Relaxed structures from a DFT study of the aqueous cleavage of the Si-C bond of Si(OH)2F-CH3 (a cluster model of a low-k organosilicate) by F⁻ with NH4⁺; 3 further explicit waters, its parts already together

They can include metastable forms and fragments. Learned potentials proposed many of the starting structures.

The reactants' complex (1 C, 2 F, 15 H, 1 N, 5 O and 1 Si atoms, singlet), relaxed in B3LYP-D4 in a continuum of water:
25
pbc="F F F"
O -1.819 0.396 0.999
Si -0.553 1.397 1.237
O 0.75 0.687 1.897
F -0.089 1.914 -0.247
C -1.095 2.846 2.227
F 2.187 -0.853 0.502
N 1.84 0.255 -1.87
O -0.74 -0.535 -2.713
O -1.481 -1.859 -0.424
O 0.806 -3.025 0.326
H -1.703 -0.458 0.502
H 1.329 0.058 1.356
H -1.39 2.531 3.241
H -1.959 3.34 1.756
H -0.281 3.582 2.319
H 1.884 1.273 -1.767
H 2.019 -0.201 -0.928
H 0.889 -0.013 -2.216
H 2.551 -0.043 -2.545
H -1.327 0.23 -2.808
H -1.08 -1.023 -1.924
H -0.675 -2.364 -0.12
H -2.214 -2.493 -0.436
H 0.773 -3.432 1.205
H 1.38 -2.211 0.432

The products' complex (1 C, 2 F, 15 H, 1 N, 5 O and 1 Si atoms, singlet), relaxed in B3LYP-D4 in a continuum of water:
25
pbc="F F F"
O 3.258 0.431 1.894
Si 1.652 0.51 1.43
O 1.153 1.667 0.31
F 1.285 1.601 2.732
C -2.49 0.666 -0.151
F 1.971 -0.544 0.14
N 0.475 0.766 -2.222
O 0.545 -0.605 2.038
O -0.739 -2.512 0.609
O -0.64 -1.792 -2.014
H 3.457 0.964 2.676
H 0.807 2.484 0.698
H -2.352 1.086 -1.158
H -3.007 -0.301 -0.225
H -1.509 0.519 0.319
H 0.712 1.141 -1.272
H 1.33 0.701 -2.785
H -0.18 1.4 -2.691
H 0.041 -0.187 -2.136
H 0.083 -0.31 2.836
H -3.091 1.359 0.456
H -0.25 -1.83 1.138
H -0.265 -3.342 0.767
H -1.557 -1.809 -2.328
H -0.69 -2.066 -1.061

An intermediate (1 C, 2 F, 15 H, 1 N, 5 O and 1 Si atoms, singlet), relaxed in B3LYP-D4 in a continuum of water:
25
pbc="F F F"
O -1.184 1.754 0.287
Si 0.506 1.75 0.414
O 1.416 1.113 -0.868
F 0.56 3.332 -0.341
C 1.35 2.382 1.96
F 0.378 0.107 1.013
N 0.115 -1.094 -2.045
O -2.424 -0.436 -0.862
O -1.188 -2.055 1.136
O 0.47 -3.498 -0.521
H -1.527 2.586 -0.071
H 1.678 1.788 -1.512
H 0.762 3.206 2.398
H 1.49 1.608 2.728
H 2.337 2.799 1.703
H 0.219 -1.173 -3.061
H 0.377 -1.992 -1.586
H 0.709 -0.317 -1.678
H -0.875 -0.88 -1.796
H -2.271 -1.11 -0.17
H -2.046 0.383 -0.461
H -0.632 -1.246 1.216
H -1.452 -2.287 2.038
H -0.104 -3.106 0.179
H 1.335 -3.615 -0.1
